Calculated properties

compound	space group	method	result
ZnAlAsSe	R3m	the study of doping limits (r2SCAN+rVV10, against HSE06's band edges)	CBM energy minus n-type Fermi-level pinning energy 0.58 eV; p-type doping limit above the VBM 0.36 eV; lower of the two doping limits, each measured into the gap from its band edge 0.36 eV
β-InSe	P63/mmc	the study of doping limits (r2SCAN+rVV10, against HSE06's band edges)	CBM energy minus n-type Fermi-level pinning energy -0.81 eV; p-type doping limit above the VBM -0.32 eV
MgBeTe2	I-42d	the study of doping limits (r2SCAN+rVV10, against HSE06's band edges)	CBM energy minus n-type Fermi-level pinning energy 0.576 eV; p-type doping limit above the VBM -0.30 eV
half-Heusler ZrPdSn	-	the study of doping limits (r2SCAN, against HSE06's band edges)	CBM energy minus n-type Fermi-level pinning energy -0.80 eV; p-type doping limit above the VBM -0.55 eV
Sr2ZnGe2O7 melilite	-	the study of doping limits (r2SCAN, against HSE06's band edges)	CBM energy minus n-type Fermi-level pinning energy 0.35 eV; p-type doping limit above the VBM 1.76 eV
BaCaO2	Pnma	the study of doping limits (r2SCAN, against HSE06's band edges)	CBM energy minus n-type Fermi-level pinning energy -0.12 eV; p-type doping limit above the VBM 0.24 eV
CaNd2Te4	I-42d	the study of doping limits (r2SCAN+rVV10, against HSE06's band edges)	CBM energy minus n-type Fermi-level pinning energy -0.06 eV; p-type doping limit above the VBM 0.92 eV; lower of the two doping limits, each measured into the gap from its band edge -0.06 eV
CsNdS2	P63/mmc	the study of doping limits (r2SCAN, against HSE06's band edges)	CBM energy minus n-type Fermi-level pinning energy -0.97 eV; p-type doping limit above the VBM 0.10 eV
delafossite LuAgO2	-	the study of doping limits (r2SCAN, against HSE06's band edges)	CBM energy minus n-type Fermi-level pinning energy 1.36 eV; p-type doping limit above the VBM 0.04 eV
CuIn2AsSe2	I-4m2	the study of doping limits (r2SCAN+rVV10, against HSE06's band edges)	CBM energy minus n-type Fermi-level pinning energy -0.46 eV; p-type doping limit above the VBM 0.19 eV
MgAl2SiN4	I-42m	the study of doping limits (r2SCAN, against HSE06's band edges)	CBM energy minus n-type Fermi-level pinning energy 0.00 eV; p-type doping limit above the VBM 1.95 eV
Cu3VSe2S2	Cmm2	the study of doping limits (r2SCAN, against HSE06's band edges)	CBM energy minus n-type Fermi-level pinning energy -0.01 eV; p-type doping limit above the VBM -0.60 eV; larger of the n-type and p-type doping limits -0.01 eV
TiNb3O6	R-3	the study of doping limits (r2SCAN, against HSE06's band edges)	CBM energy minus n-type Fermi-level pinning energy -0.36 eV; p-type doping limit above the VBM -0.13 eV
HgCd4S5	R3m	the study of doping limits (r2SCAN+rVV10, against HSE06's band edges)	CBM energy minus n-type Fermi-level pinning energy -0.40 eV; p-type doping limit above the VBM 0.14 eV; larger of the n-type and p-type doping limits 0.14 eV
CuCd2AlTe4	I-42m	the study of doping limits (r2SCAN, against HSE06's band edges)	CBM energy minus n-type Fermi-level pinning energy 0.78 eV; p-type doping limit above the VBM 0.33 eV; lower of the two doping limits, each measured into the gap from its band edge 0.33 eV
Sr2Ag2ZrS5	C2/m	the study of doping limits (r2SCAN, against HSE06's band edges)	CBM energy minus n-type Fermi-level pinning energy 0.17 eV